Simulation summary

## rhombohedral ordered NaBr0.5I0.5 (R-3m)
LDA results
structural energy difference relative to the Imma form: -6.69 meV atom⁻¹

## monoclinic ReV (P21/m)
RPA@r2SCAN results
structural energy difference relative to the Imma form: 41.04 meV atom⁻¹

## tetragonal Sn4AgAu (P4/mmm)
LDA results
remark: doubtful: it includes the strain energy of another functional's geometry
structural energy difference relative to the Imma form: 3.86 meV atom⁻¹